DFT results

compound & space group & case & method & result \\
\hline
BaCa2MoO6 & R-3 & - & r²SCAN & electrons per atom (filled shells, Ba 5p) 5.9; band centre from the valence band top (filled shells, Ba 5p) -10.43 eV; electrons per atom (filled shells, Mo 4d) 3.3; band centre from the valence band top (filled shells, Mo 4d) -3.65 eV; electrons per atom (filled shells, O 2p) 5.1; band centre from the valence band top (filled shells, O 2p) -1.51 eV \\
BaInSn & Imm2 & 119Sn Mössbauer spectrum & r²SCAN & isomer shift against CaSnO3 or SnO2 (Sn) 1.93 mm/s; quadrupole splitting (Sn) 1.34 mm/s; field gradient Vzz (Sn) -16.1 ×10²¹ V/m²; field gradient's asymmetry (Sn) 0.20 \\
RuAc$_2$KO$_5$ & P4/mbm & 99Ru Mössbauer parameters & r²SCAN & isomer shift against Ru metal (Ru) 0.07 mm/s; quadrupole coupling (Ru) 1.12 mm/s; field gradient Vzz (Ru) 14.5 ×10²¹ V/m²; field gradient's asymmetry (Ru) 0.21 \\
ZrCo4Pd & F-43m & - & r²SCAN & volume 13 Å³ per atom \\
Nb$_8$Hf & C2/m & - & r²SCAN & volume 18 Å³ per atom \\
IrRhTaTi & I$\bar{4}$m2 & - & r²SCAN & reflectance (450 nm) 55 %; reflectance (550 nm) 55 %; reflectance (633 nm) 51 %; reflectance (650 nm) 51 % \\
ZrNbSb & Pnma & - & r²SCAN & unscreened plasma energy of free electrons 2.95 eV; least unscreened plasma energy over polarisations 2.63 eV; lowest plasmon 18.26 eV; sunlight absorbed by an opaque piece 45 %; daylight through a 10 nm film 23 %; width of hyperbolic range 0.00 eV \\
SrCa7Mn7CrO21 & P1 & - & HSE & calculated gap of one spin 3.03 eV \\
palladium monoselenide (PdSe) & P4$_2$/mbc & - & r²SCAN & elastic constant (C11) 171 GPa; elastic constant (C12) 72.7 GPa; elastic constant (C13) 76.0 GPa; elastic constant (C33) 147 GPa; elastic constant (C44) 13.7 GPa; elastic constant (C66) 24.0 GPa \\
PtIrCoTa & Pmmm & - & r²SCAN & mean Bader basin volume (Ta) 11.8 Å³; mean Bader basin volume (Co) 10.8 Å³; mean Bader basin volume (Ir) 17.3 Å³; mean Bader basin volume (Pt) 17.4 Å³ \\
NiCoFeO4 & Imma & - & r2SCAN+U & electron density of states mass 5.4 m_e; effective density of conduction states at 300 K 3.2e+20 per cm³; distance to the next conduction band of its spin 0.13 eV; distance to the conduction bottom of the other spin 0.08 eV; hole mass 1.9 m_e; hole density of states mass 3.1 m_e \\
CePt2Sn & P63/mmc & - & r²SCAN & nearest neighbours (Pt–Sn) 2.77 Å; nearest neighbours (Ce–Pt) 3.06 Å \\
AlC$_3$NH$_8$Cl$_2$ & P$\bar{1}$ & - & r2SCAN+rVV10 & electrons per atom (filled shells, C 2p) 3.2; band centre from the valence band top (filled shells, C 2p) -3.70 eV; electrons per atom (filled shells, Cl 3p) 5.5; band centre from the valence band top (filled shells, Cl 3p) -1.57 eV \\
BiPd$_2$Sc & Fm$\bar{3}$m & - & r²SCAN & colour CIELAB (L*) 75; colour CIELAB (a*) 7; colour CIELAB (b*) 11; colour CIELAB (C*) 13 \\
Ag2ZnIn & P4mm & - & r²SCAN & mean Bader basin volume (Ag) 18.7 Å³; mean Bader basin volume (Zn) 15.2 Å³; mean Bader basin volume (In) 20.0 Å³ \\
FeKCl$_3$ & Pnma & - & r2SCAN+U & gap slope with pressure -40.0 meV/GPa; calculated gap slope with log volume 1.01 eV; calculated least direct gap slope with log volume 0.70 eV; log moment slope with log volume 0.00; hydrostatic bulk modulus 25.2 GPa \\